Calculated properties

With r²SCAN+rVV10, we obtain for GaBiIn2S6 [Cm] (remark: doubtful: it includes the strain energy of another functional's geometry) an E_f of -0.7 eV per atom.
Calculations on Rh3Al5 [P4mm] with GGA-PBEsol yield a mean density of states in a window of roughly ±0.2 eV centred on E_F of 0.472 states/eV per atom, an arithmetic mean of the Voigt and Reuss shear moduli of 65.78 GPa, a polycrystalline Young's modulus (Hill) of 168.5 GPa, an elastic modulus C11 of 270.8 GPa, an elastic modulus C12 of 41.50 GPa and an elastic modulus C13 of 87.94 GPa.